Simulation summary

F1 In1 O3 Te1 (P21/c, no. 14) | r²SCAN+rVV10 | electron occupation of the 5p subshell per tellurium atom 1.8 | tellurium 5p band centre (filled states only, valence band top at zero) -4.08 eV | electron occupation of the 2p subshell per oxygen atom 4.9 | oxygen 2p band centre (filled states only, valence band top at zero) -2.54 eV | electron occupation of the 2p subshell per fluorine atom 5.6 | fluorine 2p band centre (filled states only, valence band top at zero) -3.43 eV
RbFeMo2O8 (P-3) | r²SCAN+U | E_hull 0.0 meV per atom | density 3.72 g/cm3